Formula & Space group & Case & measured & Method & Remark & Result \\
\hline
BeO & F-43m & - & BeO (bromellite, P63mc): size of the birefringence 0.015 (at 589 nm); BeO (hexagonal, P63mc): refractive index 1.72 (at 589 nm); BeO (wurtzite, P63mc): electronic permittivity 3 & DFT (PBEsol) & - & one-third of the trace of the high-frequency dielectric tensor 3.134; static refractive index n(0) averaged over directions 1.770; optical birefringence (extraordinary minus ordinary) 0.000 \\
PbZrS3 & Pm-3m & - & - & DFT (PBEsol) & doubtful & one-third of the trace of the high-frequency dielectric tensor 16.02; static refractive index n(0) averaged over directions 4.003 \\
orthorhombic SrCl2 & Pnnm, orthorhombic & - & SrCl2 (Fm-3m): refractive index 1.65 (at 589 nm); SrCl2 (fluorite, Fm-3m): electronic permittivity 2.72 & DFT (PBEsol) & - & one-third of the trace of the high-frequency dielectric tensor 2.656; static refractive index n(0) averaged over directions 1.630 \\
In2Al3PAs4 & Imm2 & +2% biaxial strain in the (001) plane & - & DFT (PBEsol) & doubtful & one-third of the trace of the high-frequency dielectric tensor 11.28; static refractive index n(0) averaged over directions 3.359 \\